DFT results

clean Ru(0001) surface, tetrakis(tert-butoxo)hafnium adsorbed on a full inhibitor layer of (dimethylamino)trimethylsilane (bound by SiMe3(NMe2) → SiC5H14N* + ½ H2; 1.9 per nm²), 1.57 nm² of surface per supercell by r2SCAN+rVV10 → shortest distance from the molecule's Hf to an inhibitor's H 2.95 Å, height of the precursor's Hf above the undisturbed layer's top heavy atom 3.1 Å
wurtzite CoO(0001) with 5.7 bridging OH per nm² (a model of native cobalt oxide), MoO2Cl2 adsorbed on a full inhibitor layer of acetylacetone (enol) (bound by Hacac + OH* → C5H7O2* + H2O; 2.8 per nm²), less one molecule per cell,, cell footprint 1.40 nm², gas pressure set to 10 Pa by transition-state theory on rev-vdW-DF2//r2SCAN+rVV10 (remark: not checked against measurements; this method nearly closes the oxide's gap; with estimated vibrations) → log10 of the equilibrium fractional coverage by the intact molecule, ignoring reactions (400 °C) 0.0
amorphous SiO2 with 4.1 F per nm², MoOCl4 adsorbed, 1.45 nm² cell by r2SCAN+rVV10 (remark: not checked against measurements; one patch of a glass that a learned potential made; the slab has a lower form) → molecular adsorption energy (negative if bound) -0.70 eV
Si0.5Ge0.5(100)-(2×1), with one H on each dimer atom, reaction Si-H* + MoF6 → Si-MoF5* + HF, 1.22 nm² cell, gas at 10 Pa by transition-state theory on optB88-vdW//r2SCAN+rVV10 (remark: r2SCAN+rVV10 missed its lab check on sticking probabilities; a higher saddle may lie on the way; a structure isn't fully relaxed; an electron probably moves on adsorption; one random arrangement of the alloy; with estimated vibrations) → log10 of the rate constant of the reaction from the adsorbed state in s⁻¹ (250 °C) -0.1
clean Mo(110) surface, reaction [C4H9S]* + Si(OH)(OtBu)3 → OH* + [C4H9S]Si(OtBu)3 (Si(OH)(OtBu)3 = tris(tert-butoxy)(hydroxy)silane) at a full inhibitor layer of butanethiol (bound by BuSH → C4H9S* + ½ H2; 5.9 per nm²), less one molecule per cell,, cell footprint 1.54 nm², gas pressure set to 10 Pa by transition-state theory on rev-vdW-DF2//r2SCAN+rVV10 (remark: not checked against measurements; a surface atom is drawn up, over an unknown barrier; from a constrained structure, not a true saddle; with estimated vibrations) → log10 of the rate constant of the reaction from the adsorbed state in s⁻¹ (250 °C) -62.9
bare TiN(100), reaction RuCpEt(CO)2 → Ru(C5H5)(CO)2* + Et* (RuCpEt(CO)2 = dicarbonyl(cyclopentadienyl)(ethyl)ruthenium) at a full inhibitor layer of acetic acid (bound by AcOH → C2H3O2* + ½ H2; 5.6 per nm²), less one molecule per cell,, 1.78 nm² cell by r2SCAN+rVV10 → Bader charge of the reacting Ti atom at the transition state 1.99 e, Bader charge of the reacting Ru atom at the transition state 0.69 e, Bader charge of the reacting C atom at the transition state -0.20 e
amorphous HfO2 with 6.7 OH per nm², reaction [C2H5S2]* + HfCl4 → Cl* + [C2H5S2]HfCl3 at a full inhibitor layer of 1,2-ethanedithiol (bound by ethanedithiol + OH* → C2H5S2* + H2O; 3.3 per nm²), 1.19 nm² cell, gas at 10 Pa by transition-state theory on HSE06-D3(BJ)//r2SCAN+rVV10 (remark: not checked against measurements; an unconfirmed saddle; one patch of a glass that a learned potential made; the separated products may be too high; with estimated vibrations) → log10 of the net rate per site in s⁻¹, ignoring competing reactions (150 °C) 3.2, log10 of the net rate per site in s⁻¹, ignoring competing reactions (250 °C) 4.0, log10 of the net rate per site in s⁻¹, ignoring competing reactions (350 °C) 3.9
clean W(110) surface, MoCl5 adsorbed on a full inhibitor layer of benzenethiol (bound by PhSH → C6H5S* + ½ H2; 2.0 per nm²), less one molecule per cell,, 1.48 nm² of surface per supercell by r2SCAN+rVV10 → shortest distance from the molecule's Mo to the surface's W 2.77 Å, height of the precursor's Mo above the undisturbed layer's top heavy atom 0.0 Å, net Bader charge of the adsorbed molecule -1.89 e
bare cubic TaN(100), distorted, reaction Ru(EtCp)(dmpd) → C14H19Ru* + H* (by C-H scission, on the surface's metal atoms; Ru(EtCp)(dmpd) = (2,4-dimethylpentadienyl)(ethylcyclopentadienyl)ruthenium), 1.54 nm² cell by optB88-vdW//r2SCAN+rVV10 (remark: r2SCAN+rVV10 missed its lab check on barriers; a higher saddle may lie on the way; a structure isn't fully relaxed; its electronic state is in doubt; other bonds change too; the ideal slab's distortion is peculiar to this cell) → transition-state energy (relative to the separated reactants) -1.55 eV
4H-SiC(0001), with one H on each top Si atom, reaction Si-H* + Hf(MeCp)2Me(OMe) → Si-Hf(MeCp)2(OMe)* + CH4 (Hf(MeCp)2Me(OMe) = methoxo(methyl)bis(methylcyclopentadienyl)hafnium), 0.98 nm² cell, gas at 10 Pa by transition-state theory on r2SCAN+rVV10 (remark: this method missed its lab check on sticking probabilities; a lower path may exist; on the hexagonally stacked one of this polytype's two terraces) → Arrhenius activation energy of the reaction from the adsorbed state (250 °C) 2.39 eV, log10 of the prefactor of the reaction from the adsorbed state in s⁻¹ (250 °C) 11.7, log10 of the rate constant of the reaction from the adsorbed state in s⁻¹ (250 °C) -11.3, log10 of the reverse rate constant in s⁻¹ (250 °C) -3.2, log10 of the reaction probability per collision (250 °C) -24.5
Si(110):H with one Si–H bond per top-layer atom, reaction RuCp2 → Ru(C5H5)* + C5H5* (opening one of the surface's Si-Si bonds; RuCp2 = bis(cyclopentadienyl)ruthenium), cell footprint 1.25 nm², gas pressure set to 10 Pa by transition-state theory on HSE06-D3(BJ)//r2SCAN+rVV10 (remark: r2SCAN+rVV10 missed its lab check on sticking probabilities; from a constrained structure, not a true saddle; with estimated vibrations) → log10 of the rate constant of the reaction from the adsorbed state in s⁻¹ (250 °C) -18.7
clean Cu(111) surface, reaction C2H5S* → C2H5* + S* at a full inhibitor layer of diethyl disulfide (bound by Et2S2 → 2 C2H5S*; 2.7 per nm²), 1.48 nm² of surface per supercell by transition-state theory on optB88-vdW//r2SCAN+rVV10 (remark: r2SCAN+rVV10 missed its lab check on layers' densities and losses; the product can fall back, so it assumes a further step that takes 1 s; the products may lie far above their lowest places; with estimated vibrations) → log10 of the net rate per site in s⁻¹, ignoring competing reactions (150 °C) -4.7, log10 of the net rate per site in s⁻¹, ignoring competing reactions (250 °C) -3.9, log10 of the net rate per site in s⁻¹, ignoring competing reactions (350 °C) -3.3, log10 of the net rate per site in s⁻¹, ignoring competing reactions (450 °C) -2.9
clean Rh(111) surface, bis(ethylcyclopentadienyl)ruthenium adsorbed on a full inhibitor layer of aniline (bound by aniline → C6H6N* + ½ H2; 3.0 per nm²), less one molecule per cell,, 0.99 nm² of surface per supercell by rev-vdW-DF2//r2SCAN+rVV10 (remark: not checked against measurements; its electronic state is in doubt; r2SCAN+rVV10's magnetism here may be an artefact) → molecular adsorption energy (negative if bound) -0.94 eV
β-Si3N4(0001) surface terminated with 6.0 OH nm⁻² and 6.0 NH nm⁻², bis(ethylbenzene)molybdenum adsorbed, cell footprint 1.50 nm², gas pressure set to 10 Pa by transition-state theory on r2SCAN+rVV10 (remark: not checked against measurements; the slab has a lower form) → log10 of the equilibrium fractional coverage by the intact molecule, ignoring reactions (250 °C) -6.3
Al2O3 (amorphous, 7.2 surface F per nm²), reaction Ru(dmbd)(CO)3 → Ru(dmbd)(CO)2* + CO (Ru(dmbd)(CO)3 = tricarbonyl(2,3-dimethylbutadiene)ruthenium), 1.11 nm² of surface per supercell by r2SCAN+rVV10 (remark: this method missed its lab check on barriers; one patch of a glass that a learned potential made; the slab has a lower form) → activation barrier (from the adsorbed state) 1.52 eV, transition-state energy (relative to the separated reactants) 0.29 eV
native oxide of molybdenum, modeled as amorphous MoO3 with 4.1 OH per nm², reaction [C2H3O2]* + MoO2Cl2 → Cl* + [C2H3O2]MoO2Cl* at a full inhibitor layer of acetic acid (bound by AcOH + OH* → C2H3O2* + H2O; 4.1 per nm²), less one molecule per cell,, cell footprint 1.46 nm², gas pressure set to 10 Pa by transition-state theory on rev-vdW-DF2//r2SCAN+rVV10 (remark: not checked against measurements; a structure isn't fully relaxed; from a constrained structure, not a true saddle; one patch of a glass that a learned potential made; the reference layer relaxed to a lower form; with estimated vibrations) → log10 of the rate constant of the reaction from the adsorbed state in s⁻¹ (400 °C) 8.9